According to r²SCAN+rVV10, Rb2Ag2SnSe4 (space group Ibam) has an E_form of -0.77 eV per atom. According to DFT (r2SCAN), the titanium vanadium selenide TiVSe2 (space group P-3m1) has a largest atomic magnetic moment of 2.35 Bohr magnetons, a μ_0M_s of 0.00 T, an abs(P(E_F)) of 0.0 % and an energy change from FM to the most stable non-FM ordering of -123.1 meV per magnetic atom. According to r²SCAN+rVV10, manganese(III) hydroxide (space group Cc) has a computed VBM–CBM gap of 0.00 eV. At the DFT (r2SCAN) level, SrPt2 (space group P63/mmc) shows a magnetic moment per atom of 0.00 μ_B/atom. According to DFT (r2SCAN), the cerium platinum silicide CePtSi2 (space group Cmcm) has a calculated density of 8.52 g/cm3, a decomposition energy (negative if stable) of -37 meV atom⁻¹, a cohesive energy (E_coh) of 5.82 eV per atom and a total density of states (TDOS) at E_F of 0.59 per eV per atom. According to DFT (r2SCAN), ordered K0.5Na0.5W2O6 (space group P4/mmm) has a computed VBM–CBM gap of 0.00 eV. At the DFT (r2SCAN) level, the strontium cobalt oxide Sr2CoO4 (space group P21/m) shows a magnetic moment per atom of 0.00 μ_B/atom. According to HSE06, on r²SCAN's cells, K2HgSn intermetallic (space group Cmcm) has a pressure coefficient of the HSE06 band gap of -56.4 meV per GPa. At the r²SCAN+U level, the barium magnesium molybdenum oxide BaMg2Mo3O12 (space group R-3c) shows a decomposition energy (negative if stable) of 31 meV atom⁻¹. At the DFT-PBE level, lithium tetramolybdate (space group C2) shows an E_form of -2.00 eV per atom. According to r²SCAN+U+rVV10, the rubidium manganese fluoride Rb3Mn2F7 (space group I4/mmm) has an average volume per atom of 16.4 Å³ per atom. At the r²SCAN+rVV10 level, the lanthanum osmium sulfide La2Os2S (space group P63/mmc) shows an E_form of -0.98 eV per atom. At the PBE linear response, Monte Carlo level, the potassium lanthanum ruthenium oxide KLaRu2O6 (space group R32) (transition: Curie) shows a Curie temperature from linear response of 169 K. At the r²SCAN+rVV10 level, the thallium gold telluride TlAu3Te2 (space group P-3m1) shows an average volume per atom of 30.2 Å³ per atom. According to DFT (r2SCAN), yttrium nickelate (space group Pnma) has a calculated density of 6.18 g/cm3, a decomposition energy (negative if stable) of -52 meV atom⁻¹ and a cohesive energy (E_coh) of 5.98 eV per atom. According to the Wannier-Mott model (on r²SCAN's masses and permittivity), LiAcTeF2 (space group R-3m) has an E_b (Wannier-Mott) of 0.238 eV and an exciton Bohr radius (Wannier-Mott model) of 7.1 angstrom.